Computed values

hydroxylated monoclinic HfO$_{2}$ ($\bar{1}$11) surface with 2.3 terminal OH/nm² and 2.3 bridging OH/nm², etch step *Hf + *OH + HBr(g) → *Hf-Br + H2O(g) (HBr turning OH into H2O), surface unit cell of 1.31 nm²
functional: HSE06-D3(BJ)//r²SCAN+rVV10
remark: not checked against measurements
energy of adsorption before the reaction step (negative if bound): -0.64 eV
net reaction energy including product desorption, relative to the separated reactants: -0.67 eV
energy of reaction from the isolated reactants to the adsorbed products, without desorption: -1.82 eV
product desorption energy: 1.14 eV